Calculated properties

Q: What does HSE06 hybrid DFT give for a (010) slab of Ba3IrO6 (C2/m, monoclinic) (film 12.0 angstroms in thickness) (remark: not the ground state)?
A: The net magnetization is 0.3 Bohr magnetons per atom.

Q: What does mBEEF give for a (001) slab of Cu2Al (Cmcm, orthorhombic) (film 10.6 angstroms in thickness)?
A: The electronic density of states near the Fermi level (within about 0.2 eV) is 0.269 states/eV per atom.

Q: What does vdW-DF give for W2S3Se (P21/m, monoclinic) (remark: doubtful: it includes the strain energy of another functional's geometry)?
A: The ΔE_f is -0.7 eV per atom.

Task: estimate the r2SCAN meta-GGA result for a neutral titanium vacancy (VTi) (14-fold site) in Ti3PtO (I4/mcm, tetragonal) (40 atoms/cell).
Answer: avg. 1NN radial relaxation around the defect (+ outward, − inward) -0.038 Å and maximum atomic displacement in the host lattice 0.137 Å

Task: estimate the HSE12s result for the (111) surface of ThS2 (Fm-3m) (11.4 Å film).
Answer: ionisation energy 6.8 eV

Task: estimate the HSEsol+SOC result for Cd2Zn3S3Se2 (Imm2, orthorhombic).
Answer: electron effective mass m* 0.15 m₀

Q: What does r²SCAN+D3(BJ)-ATM give for a (010) slab of SrBiO2Br (P21/m, monoclinic) (film 4.2 angstroms in thickness)?
A: The calculated bandgap is 3.5 eV.

Task: estimate the MVS result for MgRh3In2 (P-3m1, trigonal).
Answer: electronic density of states near the Fermi level (within about 0.2 eV) 0.222 states/eV per atom

Task: estimate the r²SCAN+SOC result for the (010) surface of Sc3SbSe2 (C2/c) (11.7 Å film) (remark: doubtful: it includes the strain energy of another functional's geometry).
Answer: surface energy per unit area 0.9 J/m^2

Task: estimate the HSE12s result for a (10-10) slab of Cd6S2Se3Te (P31m, trigonal) (film 6.4 angstroms in thickness).
Answer: electron affinity (EA) 3.6 eV

Q: What does PBEsol+D3(BJ) give for phosphorus-site sulfur (SP) in RbK2P (Fm-3m, cubic) (1 out of 8) (remark: doubtful)?
A: The total spin moment per cell is 0.000 μB and the maximum spin magnetic moment on a single atom is 0.000 μB.

Task: estimate the r2SCAN meta-GGA result for VRu4Si3 (P4/mmm).
Answer: electronic density of states near the Fermi level (within about 0.4 eV) 0.377 states/eV per atom, spin polarization around the Fermi energy 72.14 % and maximum spin magnetic moment on a single atom 1.141 μB

Task: estimate the optB86b-vdW result for the (10-10) surface of MgLaPd2Ge2 (P-3m1) (15.0 Å film).
Answer: calculated bandgap 0.0 eV

Q: What does r²SCAN+rVV10 give for titanium-site phosphorus (PTi) in anatase TiO2 (1 out of 10)?
A: The substitution energy E_sub is 5.2 eV.

Q: What does r²SCAN+D3(BJ) give for the (11-20) surface of Y2CF2 (P-3m1) (10.9 Å film)?
A: The ionisation energy is 3.1 eV.

Task: estimate the DFT (PBEsol) result for neutral antisite magnesium on the nickel sublattice (MgNi) (site 2 of 2) in Mg5CuNi2O8 (P4/mmm, tetragonal) (pure-element reservoirs, 32-atom supercell) (remark: doubtful).
Answer: formation energy E_f -4.6 eV

Task: estimate the r2SCAN meta-GGA result for a (101) slab of Y3PdCu2 (P4/mmm, tetragonal) (film 9.8 angstroms in thickness).
Answer: average nearest-neighbour interatomic distance 2.862 Å, distance between the top and bottom atomic planes of the slab 8.371 Å and shortest nearest-neighbor distance 2.765 Å

Q: What does HSEsol give for Y4N3 (I4/mmm, tetragonal)?
A: The electronic density of states near the Fermi level (within about 0.2 eV) is 0.249 states/eV per atom.

Task: estimate the SOGGA result for a neutral In-on-Al antisite (site 1 of 2) in InGa5Al2Sb8 (P1) (32-atom cell).
Answer: calculated energy separation between the highest filled and lowest empty states 0.020 eV

Q: What does EAM (force field) give for AuCu4 (I4/m, tetragonal)?
A: The atomic volume is 13 Å3/atom.

Task: estimate the r2SCAN meta-GGA result for MgLa2 (P4/mmm, tetragonal).
Answer: length of lattice vector a 3.918 Å, length of lattice vector c 13.13 Å, theoretical density 4.977 g/cm^3, average nearest-neighbour interatomic distance 3.480 Å and shortest nearest-neighbor distance 3.424 Å

Task: estimate the DFT (PBEsol) result for Pt2Ag (P21/m, monoclinic).
Answer: atomic volume 15 Å3/atom

Q: What does r2SCAN meta-GGA give for niobium-site chromium (CrNb) in A15 Nb3Pt (1 out of 24)?
A: The substitution energy E_sub is 0.6 eV.

Task: estimate the HSE06 hybrid DFT result for gallium-site aluminum (AlGa) in Ti4GaN2 (Cmcm, orthorhombic) (1 out of 6).
Answer: substitution energy E_sub 0.6 eV

Task: estimate the DFT-LDA result for Si substituting for C (next to 2 Ge and 2 Sn) in SnGe5C2 (Cm) (1 in 8).
Answer: electronic density of states near the Fermi level (within about 0.4 eV) 0.054 states/eV per atom

Task: estimate the MACE-MPA-0 (machine-learned potential) result for Be substituting for Sb (site 1 of 3) in hexagonal Sb2Te (P-3m1) (1 in 24) (remark: doubtful: it includes the strain energy of another functional's geometry).
Answer: substitution energy E_sub 1.3 eV

Q: What does HSE06 hybrid DFT give for Cl substituting for S (next to 2 Hg and 2 Zn) in HgZn5S3Se3 (Pm) (1 in 6) (remark: doubtful: it includes the strain energy of another functional's geometry)?
A: The substitution energy E_sub is 1.1 eV.

Q: What does r2SCAN meta-GGA give for AgCu2SnSe4 (I-42m)?
A: The length of lattice vector a is 5.792 Å and the length of lattice vector c is 11.39 Å.

Q: What does BLYP give for Sr4Ag3AuBi4 (P-43m, cubic)?
A: The atomic volume is 33 Å3/atom.

Task: estimate the PBEsol+D3(BJ) result for a (010) slab of HgSnS (P21/m, monoclinic) (film 9.9 angstroms in thickness).
Answer: electron affinity (EA) 4.0 eV

Q: What does BEEF-vdW give for a (100) slab of Be4B (P4/nmm, tetragonal) (film 10.0 angstroms in thickness)?
A: The electronic density of states near the Fermi level (within about 0.2 eV) is 0.122 states/eV per atom.

Task: estimate the r²SCAN+D3(BJ)-ATM result for a neutral strontium vacancy (VSr) in SrHfCu4Al2 (P-6m2, hexagonal) (pure-element reservoirs, 32-atom supercell).
Answer: formation energy E_f 3.1 eV